Within DFT-r2SCAN, a self-trapped hole in Y3IrO6 (R-3) is found to have a trapping energy of 0.64 eV, a level above valence band of 1.37 eV and a distortion energy of 0.73 eV.
Within r²SCAN+rVV10, a self-trapped electron in Ba2MgAs2 (Cmc2_1) (remark: no self-trapped carrier was found) is found to have a trapping energy of 0.00 eV.
A self-trapped hole in Al4C2SeS (I-4) was studied in DFT-r2SCAN (remark: no self-trapped carrier was found), where its trapping energy equals 0.00 eV.
A self-trapped electron in V2O5 (vanadia) (Cmcm) was studied in r²SCAN+rVV10, where its trapping energy equals 0.21 eV, its level below conduction band equals 0.68 eV and its distortion energy equals 0.47 eV.
Within DFT-r2SCAN, a self-trapped hole in LaGaOS2 (Pbcm) is found to have a trapping energy of 0.31 eV, a level above valence band of 1.22 eV and a distortion energy of 0.91 eV.
Within r²SCAN+rVV10, a self-trapped electron in alpha-tin(II) selenide (remark: no self-trapped carrier was found) is found to have a trapping energy of 0.00 eV.
Within DFT-r2SCAN, a self-trapped electron in Rb4ThMo4O16 (C2/c) is found to have a trapping energy of 1.05 eV, a level below conduction band of 2.24 eV, a distortion energy of 1.19 eV and a hopping barrier of 0.39 eV.
Within DFT-r2SCAN, a self-trapped electron in high-temperature clinoenstatite (magnesium metasilicate) (C2/c) (remark: no self-trapped carrier was found) is found to have a trapping energy of 0.00 eV.
Within DFT-r2SCAN, a self-trapped electron in ordered Hf0.75Ti0.25O2 (I-42m) is found to have a trapping energy of 0.86 eV, a level below conduction band of 1.83 eV, a distortion energy of 0.97 eV and a hopping barrier of 0.39 eV.
A self-trapped electron in MgInAlTe4 (I-4) was studied in r²SCAN+rVV10 (remark: no self-trapped carrier was found), where its trapping energy equals 0.00 eV.
A self-trapped electron in rock-salt calcia was studied in DFT-r2SCAN (remark: no self-trapped carrier was found), where its trapping energy equals 0.00 eV.
Within DFT-r2SCAN, a self-trapped hole in CaMg2N2 (P-3m1) (remark: no self-trapped carrier was found) is found to have a trapping energy of 0.00 eV.
Within r²SCAN+rVV10, a self-trapped hole in C10H10Na2O8S2 (P2_1/c) is found to have a trapping energy of 0.25 eV, a level above valence band of 0.74 eV and a distortion energy of 0.49 eV.
A self-trapped electron in ScAlCO (P6_3mc) was studied in DFT-r2SCAN (remark: no self-trapped carrier was found), where its trapping energy equals 0.00 eV.
A self-trapped hole in AgCd2GaSe4 (I-42m) was studied in r²SCAN+rVV10 (remark: no self-trapped carrier was found), where its trapping energy equals 0.00 eV.
A self-trapped electron in Rb3Pr3P4S16 (P-1) was studied in r²SCAN+rVV10, where its trapping energy equals 0.25 eV, its level below conduction band equals 1.19 eV, its distortion energy equals 0.94 eV and its hopping barrier equals 0.10 eV.
Within r²SCAN+rVV10, a self-trapped electron in Cs3Pr2PmS6 (C2/m) (remark: no self-trapped carrier was found) is found to have a trapping energy of 0.00 eV.
A self-trapped electron in C28H20Br2HgN8O2 (P-1) was studied in r²SCAN+rVV10, where its trapping energy equals 0.29 eV, its level below conduction band equals 0.75 eV, its distortion energy equals 0.46 eV and its hopping barrier equals 0.05 eV.
Within r²SCAN+rVV10, a self-trapped electron in C16H14CuIN2S3 (P-1) is found to have a trapping energy of 0.06 eV, a level below conduction band of 0.29 eV and a distortion energy of 0.23 eV.
Within DFT-r2SCAN, a self-trapped electron in SrZr4(PO4)6 (R-3) is found to have a trapping energy of 0.99 eV, a level below conduction band of 2.15 eV and a distortion energy of 1.16 eV.
A self-trapped hole in CaBi4O9 (P2/c) was studied in DFT-r2SCAN (remark: no self-trapped carrier was found), where its trapping energy equals 0.00 eV.
Within DFT-r2SCAN, a self-trapped electron in half-Heusler ScNiBi (remark: no self-trapped carrier was found) is found to have a trapping energy of 0.00 eV.
Within r²SCAN+rVV10, a self-trapped hole in Ba3SnP3 (P2_1/c) (remark: no self-trapped carrier was found) is found to have a trapping energy of 0.00 eV.
A self-trapped electron in K2NiF4-type distrontium stannate (I4/mmm) was studied in DFT-r2SCAN (remark: no self-trapped carrier was found), where its trapping energy equals 0.00 eV.